Q: What does RPBE//rev-vdW-DF2 give for the reaction COOH* → CO* + OH* on Sc/Si-terminated ScSi(010) (axes c < a < b) (remark: the program warned about an electronic state; the saddle is mainly another motion than the bond's breaking)?
A: The activation energy from the adsorbed reactant is 0.35 eV.

Q: What does r2SCAN+rVV10//rev-vdW-DF2 give for the dissociation of adsorbed HF into adsorbed F and H on Ir(211) (remark: the same calculation in rev-vdW-DF2 missed its lab check)?
A: The activation energy from the adsorbed reactant is 0.32 eV and the transition-state energy relative to the gas-phase reactant is -0.07 eV.

Q: What does optB88-vdW//rev-vdW-DF2 give for the splitting of Ta(CH3O)5* into Ta(CH3O)4* and CH3O* on the TaSi2(10-12) surface with silicon as the outermost layer (remark: the same calculation in rev-vdW-DF2 missed its lab check; the top lies below the separated reactants or products)?
A: The activation energy from the adsorbed reactant is -0.02 eV and the transition-state energy relative to the gas-phase reactant is -1.80 eV.

Q: What does optB88-vdW//rev-vdW-DF2 give for the surface reaction CH2C(C)N(a) → CH2CC(a) + N(a) on the Si termination of hexagonal MoSi2(10-11) (remark: the same calculation in rev-vdW-DF2 missed its lab check)?
A: The activation energy from the adsorbed reactant is 1.44 eV.

Task: estimate the r2SCAN+rVV10//rev-vdW-DF2 result for the reaction CH3OH* → CH2OH* + H* on Rh(211) (remark: the same calculation in rev-vdW-DF2 missed its lab check; the slab's lower magnetic state isn't used).
Answer: activation energy from the adsorbed reactant 0.42 eV and transition-state energy relative to the gas-phase reactant -0.57 eV

Q: What does r2SCAN+rVV10//rev-vdW-DF2 give for the reaction AlClF2* → AlF2* + Cl* on Al-terminated Al3Ta(110) (remark: the same calculation in rev-vdW-DF2 missed its lab check)?
A: The activation energy from the adsorbed reactant is 0.90 eV and the transition-state energy relative to the gas-phase reactant is -1.80 eV.

Q: What does RPBE//rev-vdW-DF2 give for H atom transfer from adsorbed CH2 to the Si-terminated Mo3Si(110) surface, leaving CH*?
A: The activation energy from the adsorbed reactant is 0.58 eV.

Q: What does rev-vdW-DF2 give for the reaction NHN* → NH* + N* on N/Ti-terminated TiN(100) (remark: this method missed its lab check; a much lower path may exist)?
A: The activation energy from the adsorbed reactant is 1.87 eV.

Q: What does r2SCAN+rVV10//rev-vdW-DF2 give for the H-transfer step from adsorbed CHCCH to the Mo(321) surface, CHCCH* → CHCC* + H* (remark: the same calculation in rev-vdW-DF2 missed its lab check)?
A: The activation energy from the adsorbed reactant is 0.69 eV.

Q: What does optB88-vdW//rev-vdW-DF2 give for the CH2C(CH2)NC* → CH2CCH2* + CN* reaction on nickel-terminated δ-Ni2Si(100) (axes b < a < c) (remark: the same calculation in rev-vdW-DF2 missed its lab check)?
A: The activation energy from the adsorbed reactant is 1.32 eV.

Task: estimate the RPBE//rev-vdW-DF2 result for the Cl-transfer step from adsorbed SiHCl to the W(110) surface, SiHCl* → SiH* + Cl*.
Answer: activation energy from the adsorbed reactant 0.77 eV

Q: What does rev-vdW-DF2 give for AlHCl* → AlCl* + H* on the Al-terminated θ-CuAl2(001) surface (remark: this method missed its lab check)?
A: The activation energy from the adsorbed reactant is 0.56 eV.

Task: estimate the optB88-vdW//rev-vdW-DF2 result for the H-transfer step from adsorbed CH2C(C)CH2O to the Ru(10-15) surface, CH2C(C)CH2O* → CH2C(C)CHO* + H* (remark: the same calculation in rev-vdW-DF2 missed its lab check).
Answer: activation energy from the adsorbed reactant 0.81 eV

Task: estimate the RPBE//rev-vdW-DF2 result for the reaction SiH2F2* → SiHF2* + H* on Ni/Si-terminated NiSi(111) (remark: the reactant is unbound in this method, so this means little).
Answer: activation energy from the adsorbed reactant 0.33 eV

Q: What does r2SCAN+rVV10//rev-vdW-DF2 give for the splitting of RuH2(PF3)* into RuH2* and PF3* on the RuAl(100) surface with aluminum as the outermost layer (remark: the same calculation in rev-vdW-DF2 missed its lab check)?
A: The activation energy from the adsorbed reactant is 1.94 eV.

Q: What does RPBE//rev-vdW-DF2 give for *CNH2 → *CNH + *H on t-WSi2(112) (tetragonal phase, Si-terminated) (remark: the surface itself rearranges)?
A: The activation energy from the adsorbed reactant is 1.01 eV.

Q: What does RPBE//rev-vdW-DF2 give for Cl loss from Ta(CH3)2Cl* to give Ta(CH3)2* and Cl* on the N-terminated (10-11) facet of epsilon-TaN?
A: The activation energy from the adsorbed reactant is 0.22 eV.

Task: estimate the rev-vdW-DF2 result for the surface reaction CH3NH* → CH2NH* + H* on the Si-terminated PtSi(011) surface (axes b < a < c) (remark: this method missed its lab check).
Answer: activation energy from the adsorbed reactant 0.85 eV

Task: estimate the r2SCAN+rVV10//rev-vdW-DF2 result for the surface dissociation step CH2CHCC* + * → CHCHCC* + H* on Al/Ir-terminated IrAl(110) (remark: the same calculation in rev-vdW-DF2 missed its lab check).
Answer: activation energy from the adsorbed reactant 0.39 eV

Q: What does RPBE//rev-vdW-DF2 give for the reaction Rh(acac)3* → Rh(acac)2* + acac* on Si-terminated MnP-type RhSi(011) (axes b < a < c) (acac: acetylacetonate) (remark: the path may rise further; only an estimate, as no saddle converged; the reactant is unbound in this method, so this means little)?
A: The activation energy from the adsorbed reactant is 0.23 eV.

Task: estimate the optB88-vdW//rev-vdW-DF2 result for the reaction Mo(NH2)F5* → Mo(HF)(NH)F4* on Mo/N-terminated β-Mo2N(001) (remark: the same calculation in rev-vdW-DF2 missed its lab check; only an estimate, as no saddle converged; further bonds break past the saddle; the top lies below the separated reactants or products).
Answer: activation energy from the adsorbed reactant 0.74 eV

Q: What does r2SCAN+rVV10//rev-vdW-DF2 give for the N-transfer step from adsorbed CH2N to the Cu(111) surface, CH2N* → CH2* + N* (remark: the same calculation in rev-vdW-DF2 missed its lab check)?
A: The activation energy from the adsorbed reactant is 2.26 eV.

Q: What does RPBE//rev-vdW-DF2 give for CH3CH2CH(ads) → CH3CH2C(ads) + H(ads) on Al-terminated γ-TiAl(110)?
A: The activation energy from the adsorbed reactant is 0.49 eV.

Task: estimate the r2SCAN+rVV10//rev-vdW-DF2 result for SiF3CH3* → SiF2CH3* + F* on the Si-terminated C54-TiSi2(111) surface (remark: the same calculation in rev-vdW-DF2 missed its lab check).
Answer: activation energy from the adsorbed reactant 1.01 eV and transition-state energy relative to the gas-phase reactant 0.72 eV